* tetragonal FeCo₂Al₄ in #139, (101) surface plane: RPBE ΔE_H (RPBE) -0.57 eV
* orthorhombic Al₁₆Ti₇NbO₄₀ in #42: r²SCAN calculated energy gap 0.00 eV
* tetragonal Hf₃Ir in #121, compare: mixture: RPBE GGA-RPBE energy gap 0.00 eV
* Cd2SeS in I-42d, (110) surface: r2SCAN+rVV10 ionization potential (semilocal DFT) 6.12 eV, depth of the conduction band minimum below the vacuum level in semilocal DFT 4.83 eV